Simulation summary

Within LAK on r2SCAN geometries, an O atom (bonded to 1 In and 2 Ga at 1.82 to 2.35 Å) in amorphous InGaZnO4 of low density (4.75 g/cm³) (defect-free, quenched sample 8) (remark: such values missed their lab check; a learned potential made the glass) is found to have a quadrupole coupling C_Q of ¹⁷O of 4.48 MHz.